DFT results

crystal; case; theory; remark; result
substitutional Mo atom in the top layer of Cu(100); -; rev-vdW-DF2; magnetic, but relaxed without spin; "height of Mo relative to the top atomic plane of the clean surface 0.11 Å; Mo offset from the lattice site 0.11 Å; Mo–Cu NN distance 2.57 Å; net Bader charge of Mo 0.42 e; maximum host-atom displacement 0.06 Å"
glassy InGaZnO₄; "In atom (neighbours O at 2.12, 2.15, 2.17, 2.17 and 2.31 Å; nearest metal Zn at 3.09 Å; 4.99 Å from the defect) at an O vacancy (charge +1; the missing O was bonded to 2 In and 1 Ga; nearest metals Ga at 1.9 Å, In at 2.1 Å, In at 3.0 Å, Ga at 3.7 Å and Ga at 3.7 Å)"; LAK on r²SCAN geometries; "a learned potential made the glass; it may ionize in a larger cell; this form is never the stable one in HSE06"; "s-orbital spin population in the atom's PAW sphere 0.007 electrons; p-projected spin density integrated over the atomic PAW sphere 0.002 electrons; d-projected spin population within the atomic PAW sphere 0.001 electrons"
unsupported 6-cation-layer HfO₂ (001) slab cleaved from the tetragonal P42/nmc phase; indices w.r.t. 3.6×3.6×5.2 Å cell, O swapped for 2 F on both sides, 1× per side per 25 Å²; one-shot HSE06 on r²SCAN+rVV10 orbitals and geometries; "not checked against measurements; the film left that phase as it relaxed, and what it became depends on the search"; "surface excess energy per unit area, averaged over the top and bottom surfaces and referenced to the crystal and free HF and H₂O at 0 K -0.321 J/m²; ΔE vs. bulk m-phase (P21/c) and free HF and H₂O at 0 K 70.5 meV per cation; ΔE_rxn per O exchanged for 2 F (clean-slab reference, HF consumed, H₂O formed, negative if favored) -2.625 eV"
reaction Mo(CH2CHCH2)Cp(CO)2* → Mo(CH2CHCH)Cp(CO)2* + H* on Mo(110) precovered with 11.4 H per nm²; in-plane cell area 1.75 nm²; harmonic transition-state theory on rev-vdW-DF2; "this method missed its lab check on clean surfaces' barriers; may be too fast, as any rise to the separated fragments isn't counted"; log10 of the probability of reaction per impinging gas molecule at 300 °C, provided the layer does not block it 0.0